First-principles data

a Si vacancy near the interface of nitrided SiO2 on the polar faces of 4H-SiC, 3.8 Å into the 4H-SiC from interface 2, the C face, (000-1), of 4H-SiC against nitrided SiO2, at a site bonded to 4 C; DFT-r2SCAN (remark: one site in one model; the same calculation in HSE06 missed its lab check); transition level above valence band of 4H-SiC (-1/-2): 2.03 eV; transition level above valence band of 4H-SiC (-2/-3): 2.45 eV